crystal & system & method & remark & core-level O 1s binding-energy shift (relative to its element's mean in the defect-free film) [eV] \\
\hline
low-density amorphous InGaZnO4 (4.75 g/cm³) & O atom (neighbours Zn at 1.85 Å (which has 3 O), Zn at 1.93 Å (4 O), In at 2.04 Å (4 O); 2.91 Å from the defect) at an O vacancy (charge 0; the missing O was bonded to 1 In and 1 Ga; nearest metals In at 1.6 Å, Ga at 1.6 Å, In at 3.2 Å, Zn at 3.6 Å and Ga at 3.8 Å) & HSE06 ΔSCF on r²SCAN geometries & not checked against measurements; a learned potential made the glass & 0.45 \\